formula  symmetry  theory  density [g/cm³]  energy above competing phases [meV/atom]  cohesive energy [eV/atom]  states at Fermi level [per eV per atom]
RbLi2Au3Bi2  R-3m  r²SCAN  8.30  100  2.69  0.03